DFT results

Boltzmann equation in PBEsol predicts that PaLa2KO6 [P-3m1, no. 164] (temperature: 300) has a mean κL at 300 K (BTE, PBEsol) of 4.66 W m-1 K-1. r²SCAN predicts that zinc-blende GaSb [F-43m] has a high-frequency dielectric constant of 15.17. Experimentally, GaSb (F-43m) has an electronic permittivity of 14.4 (table mostly at 300 K). r2SCAN+rVV10, at 300 K with vibrations gives EuTe2 [P4/nmm, no. 129] a r2SCAN volume at 300 K including vibrational effects of 31.44 Å^3/atom. r²SCAN gives PtZnO3 [R-3, no. 148] a heat of formation of -1.01 eV per atom. Boltzmann equation in PET-MAD, on a structure that the potential relaxed and DFT didn't predicts that BaNaP [F-43m, no. 216] (temperature: 300, grain: 50) has an average κL at 300 K (MLIP, BTE) of 3.05 W m-1 K-1, a lattice thermal conductivity (LTC) along the highest-LTC direction, MLFF-based BTE, 300 K of 3.05 W m-1 K-1, a MLIP-BTE phonon thermal conductivity at 300 K, minimised over all directions of 3.05 W m-1 K-1, a MLIP-based Boltzmann-transport lattice thermal conductivity anisotropy (highest/lowest direction) at 300 K of 1.00, a mean lattice contribution to the thermal conductivity at 300 K with all elements monoisotopic (Boltzmann equation, machine-learnt potential) of 3.06 W m-1 K-1 and an average fractional linewidth Γ/ω at T = 300 K from the phonon BTE with an ML potential of 3.6 %. phonons alone in r2SCAN, at 300 K gives HfZrAu [I4mm] a r2SCAN electron mean free path at 300 K of 8.7 nm. r2SCAN+rVV10 predicts that PdNaH4 [Cmmm, no. 65] has a magnetic moment per atom of 0.00 Bohr magnetons per atom. r²SCAN predicts that Ta3Si2 [P4/mbm, no. 127] has a heat of formation of -0.61 eV per atom. r²SCAN gives LaTiNbO6 [R3] a highest Γ-point phonon frequency without LO–TO splitting of 881 1/cm. PBEsol gives KSr2Cu2Cl2 [P-6m2] an electron-phonon resistivity at 300 K of 24.1 micro-ohm cm. r²SCAN predicts that Fe6TiSi [P4/mmm, no. 123] has an energy change from FM to the most stable non-FM ordering of 135 meV per magnetic atom. PBE gives BaIn3 [Pm-3m] a volume of 31.8 Å^3/atom. r²SCAN predicts that AlFe3H [Pm-3m, no. 221] has an energy change from FM to the most stable non-FM ordering of 116 meV per magnetic atom. r²SCAN predicts that Pt2Mg2Sr [I4/mmm, no. 139] has a r2SCAN resistivity of a square wire of width 8 nm at 300 K of 10.7 micro-ohm cm. r²SCAN predicts that NaNH2 [C2/c, no. 15] has a magnetic moment per atom of 0.00 Bohr magnetons per atom. r2SCAN+rVV10 predicts that AgAsS2 [Cmc21] has a ρ_calc of 4.74 g/cm3, an energy relative to the most stable decomposition products of 78 meV per atom and a cohesive energy of 3.20 eV per atom. Experimentally, AgAsS2 (smithite, C2/c) has a density of 4.9 g/cm³.